## C3Si7 (space group R3m)
MACE-MPA-0 (machine-learned potential) results
formation energy from the elements: 0.28 eV per atom

## LaZnSi (space group Imma)
DFT-HSE06 results
remark: doubtful: it includes the strain energy of another functional's geometry
formation energy from the elements: -0.63 eV per atom

## AgCu (space group Pm-3m, No. 221)
SCAN results
formation energy from the elements: 0.12 eV per atom

## Ga2Al3As4Bi (space group R3m, No. 160)
PET-OMat-S (machine-learned potential) results
formation energy from the elements: -0.26 eV per atom